Calculated properties

At the transition-state theory on optB88-vdW//r2SCAN+rVV10 level, the reaction [C5H9O2]* + HfCl4 → Cl* + [C5H9O2]HfCl3* at a full inhibitor layer of pivalic acid (bound by tBuCOOH → C5H9O2* + ½ H2; 3.8 per nm²) on bare Ru(0001) surface (1.57 nm² cell, gas at 10 Pa) (remark: not checked against measurements; from a constrained structure, not a true saddle; the top may be a constrained point on the way into the layer; with estimated vibrations) shows a log10 of the rate constant from the adsorbed state in s⁻¹ at 250 °C of 1.5.

According to transition-state theory on r2SCAN+rVV10, the reaction [C2H5O]* + Ru(tmm)(CO)3 → [C2H5O]Ru(tmm)(CO)2* + CO (Ru(tmm)(CO)3 = tricarbonyl(trimethylenemethane)ruthenium) at a full inhibitor layer of ethanol (bound by EtOH + OH* → C2H5O* + H2O; 3.4 per nm²) on amorphous MoO3 with 4.1 × 10¹⁴ OH/cm² (model of Mo native oxide) (1.46 nm² cell, gas at 10 Pa) (remark: not checked against measurements; a higher saddle may lie on the way; a structure isn't fully relaxed; no saddle was found; one patch of a glass that a learned potential made; the products lie above the transition state; with estimated vibrations) has a log10 of the net rate per site in s⁻¹ at 150 °C, ignoring competing reactions of -13.4, a log10 of the net rate per site in s⁻¹ at 250 °C, ignoring competing reactions of -10.5 and a log10 of the net rate per site in s⁻¹ at 350 °C, ignoring competing reactions of -8.5.